Simulation summary

| compound | space group | system | method | remark | result |
|---|---|---|---|---|---|
| Pd5Pt2 | C2/m, No. 12 | ε_biax = +2% in the (001) plane | EAM (force field) | - | E_strained − E_unstrained 8.385 meV/atom; mean in-plane stress σ∥ (positive = tensile) 4.309 GPa |
| Al5Zn3Sr2 | P-4m2, No. 115 | ε_biax = -3% in the (110) plane | r2SCAN meta-GGA | - | E_strained − E_unstrained 14.68 meV/atom; mean in-plane stress σ∥ (positive = tensile) -3.856 GPa |
| BiSb3SeTe5 | - | sheet, in-plane uniaxial ε = +4%, ⊥ shortest lattice translation, other dimensions kept constant | MACE-MPA-0 (machine-learned potential) | - | E_strained − E_unstrained 6.947 meV/atom; in-plane uniaxial stress (+ tensile, − compressive) 1.608 N/m |
| BiN2F5 | Immm, No. 71 | ε_biax = +3% in the (100) plane | rev-vdW-DF2 | - | E_strained − E_unstrained -0.734 meV/atom; mean in-plane stress σ∥ (positive = tensile) 0.406 GPa |
| Nb2V3Mo | R-3m | -2% biaxial strain in the (0001) plane | r2SCAN+SOC | - | E_strained − E_unstrained 11.48 meV/atom; mean in-plane stress σ∥ (positive = tensile) -5.945 GPa |
| AlFeRu2 | Fm-3m, No. 225 | ε_biax = -1.6% in the (110) plane | MACE-MPA-0 (machine-learned potential) | not the ground state | E_strained − E_unstrained 9.743 meV/atom; mean in-plane stress σ∥ (positive = tensile) -7.488 GPa |
| InAl3BAs5 | R3m | +0.75% shear strain between [11-20] and [1-100] | DFT (PBEsol) | doubtful: the k-mesh, or the interpolation on it, may be too coarse | E_strained − E_unstrained 0.050 meV/atom; shear stress σs 0.169 GPa |
| CuAu3 | Pmmn, No. 59 | ε_biax = -1.6% in the (001) plane | EAM (force field) | - | E_strained − E_unstrained 3.353 meV/atom; mean in-plane stress σ∥ (positive = tensile) -2.335 GPa |
| L12 SnPd3 | - | ε_biax = -1.5% in the (111) plane | r2SCAN meta-GGA | - | E_strained − E_unstrained 6.880 meV/atom; mean in-plane stress σ∥ (positive = tensile) -4.761 GPa |
| La2Pt3Hg3 | Amm2 | -1.6% biaxial strain in the (001) plane | PET-OMAD-S (machine-learned potential) | - | E_strained − E_unstrained 4.401 meV/atom; mean in-plane stress σ∥ (positive = tensile) -1.962 GPa |
| iridium tetrafluoride | Fdd2, No. 43 | ε_biax = -0.5% in the (100) plane | MACE-MPA-0 (machine-learned potential) | doubtful: it relaxed to a cell whose proportions differ from the given one's by over 8% | E_strained − E_unstrained 0.073 meV/atom; mean in-plane stress σ∥ (positive = tensile) -0.163 GPa |
| CdCu2GeS2Te2 | Fmm2, No. 42 | +1.5% [001] uniaxial strain, lateral dimensions fixed | r2SCAN meta-GGA | - | E_strained − E_unstrained 1.148 meV/atom; uniaxial stress (tension positive) 1.167 GPa |
| ordered Mg0.5Cd0.5Se0.5Te0.5 | R3m, No. 160 | ε_biax = +2% in the (10-10) plane | DFT (PBEsol) | - | E_strained − E_unstrained 4.359 meV/atom; mean in-plane stress σ∥ (positive = tensile) 1.205 GPa |
| Hg7O3Cl2 | Pbcm, No. 57 | +2% biaxial strain in (001), no Poisson relaxation | CHGNet 0.3.0 (machine-learned potential) | - | E_strained − E_unstrained 2.070 meV/atom; mean in-plane stress σ∥ (positive = tensile) 0.713 GPa |
| N-niobium(V) oxide | C2/m, No. 12 | ε_biax = -1% in the (001) plane | CHGNet 0.3.0 (machine-learned potential) | - | E_strained − E_unstrained 2.906 meV/atom; mean in-plane stress σ∥ (positive = tensile) -3.191 GPa |
| spinel zinc gallate | Fd-3m, No. 227 | ε_biax = +0.5% in the (001) plane | GFN1-xTB (tight binding) | - | E_strained − E_unstrained 0.181 meV/atom; mean in-plane stress σ∥ (positive = tensile) 0.492 GPa |